Computed values

Compound  System  Functional  Remark  E_B(Ru 3d5/2) − E_B(substrate Ru 3d5/2) [eV]  Initial-state component of the Ru 3d5/2 binding energy shift with respect to the substrate line [eV]  ΔBE_final(Ru 3d5/2) vs. substrate peak [eV]
bare RuAl(110)  surface Ru atom (bonded to 6 Al and 4 Ru, and to C of the adsorbate; level with the adsorbate-free surface's top heavy atom; one of 2 alike) beside reacted CF (split into C (on Al and Ru) and F (on Al and Ru)), coverage 1.00 per nm²  r2SCAN ΔSCF on r2SCAN+rVV10 geometries  its lab check passed, but had no case like this; other products may be lower  0.51  0.44  0.07